DFT results

(101) face of α-cristobalite (SiO2) bearing 4.9 single silanols (≡Si–OH) per square nanometre, reaction O-SiH3* + Me2NNH2 → O-SiH2(NHNMe2)* + H2 (co-reactant's ligand exchange; following O-H* + SiH3(NiPr2) → O-SiH3* + HNiPr2; the grafted Si is bonded to one O of the surface), simulation cell of area 1.63 nm²
functional: rev-vdW-DF2//r²SCAN+rVV10
remark: not checked against measurements
adsorption energy before reaction (negative if bound): -0.91 eV
reaction energy (from the separated reactants to the separated products): -0.82 eV
reaction energy (from the separated reactants to the separated products, at the best site found): -1.18 eV
reaction energy (from the separated reactants to the adsorbed products, before desorption): -0.93 eV
desorption energy of the gaseous product: 0.11 eV

adsorbate-free NiO(100), etch step *Ni + *OH + HF(g) → *Ni-F + H2O(g) (HF turning OH into H2O; once the site has reacted with 1 HF), cell area 1.38 nm²
functional: HSE06-D3(BJ)//r²SCAN+rVV10
remark: not checked against measurements; no Hubbard U
adsorption energy before reaction (negative if bound): -1.11 eV
reaction energy (from the separated reactants to the separated products): 0.46 eV